First-principles data

With DFT-r2SCAN, we obtain for the tin tantalum oxide SnTaO₃ (space group C2) a reflectance (λ = 450 nm) of 37 %, a reflectance (λ = 550 nm) of 33 %, a reflectance (λ = 633 nm) of 28 % and a reflectance (λ = 650 nm) of 27 %.
With DFT-r2SCAN, we obtain for CaCu2Zn2 (space group I4/mmm) a reflectance (λ = 450 nm) of 70 %, a reflectance (λ = 550 nm) of 84 %, a reflectance (λ = 633 nm) of 86 % and a reflectance (λ = 650 nm) of 85 %.